DFT results

Crystal & Symmetry & Case & Functional & Mean atomic volume [Å3/atom] \\
\hline
cubic Zr$_3$FeCo$_8$Al$_4$ & Pm$\bar{3}$m & - & r²SCAN & 13.2 \\
monoclinic PtTiSF$_6$ & C2 & - & r²SCAN+U+rVV10 & 13.9 \\
triclinic BaTi$_2$PdAs$_4$ & P$\bar{1}$ & - & r²SCAN & 20.7 \\
tetragonal Li$_2$HgTe$_2$ & I$\bar{4}$2d & - & r²SCAN+rVV10 & 26.9 \\
NiPd6Ga & P4/mmm & - & r²SCAN & 14.3 \\
monoclinic ZnAl$_2$TiS$_6$ & P2/m & ISPIN = 1 & r²SCAN+rVV10 & 18.4 \\
Sr₃MnAsF₅ & #166 & - & r²SCAN+U & 18.4 \\
triclinic Ba$_2$InCrN$_4$ & P$\bar{1}$ & - & r²SCAN & 17.8 \\
monoclinic ScWAs$_3$ & P2$_1$/m & - & r²SCAN+rVV10 & 18.6 \\
RbN & P-62m & - & r²SCAN & 23.6 \\
monoclinic AuRhGe$_2$S$_6$ & Pm & - & r²SCAN+rVV10 & 20.8 \\
orthorhombic YMg$_3$AsP$_2$ & Pnma & - & r²SCAN+rVV10 & 22.7 \\
monoclinic MnInSi & P2$_1$ & - & r²SCAN & 17.7 \\
rhombohedral HfMo$_2$O$_6$ & R32 & - & r²SCAN & 13.0 \\
cubic Ni$_2$GeO$_4$ (nickel orthogermanate) & Fd$\bar{3}$m & - & r²SCAN+U & 10.0 \\
Nb2Ni3P4 & Pnma & - & r²SCAN+rVV10 & 14.0 \\